DFT results

low-density amorphous InGaZnO4 (5.53 g/cm³), Zn atom (bonded to 4 O; 3.33 Å from the defect) at an O vacancy (charge 0; the missing O was bonded to 1 In, 1 Ga and 1 Zn; nearest metals Zn at 2.2 Å, In at 2.2 Å, Ga at 2.6 Å, Zn at 3.2 Å and Zn at 3.3 Å) / DFT-r2SCAN (remark: not checked against measurements; a learned potential made the glass; it may ionize in a larger cell; with the core hole its sign may differ) / initial-state contribution to the Zn 1s binding energy shift from the average over Zn atoms in the defect-free film: 0.34 eV / Zn 1s BE shift (initial state only, same atom, defective minus pristine): 0.21 eV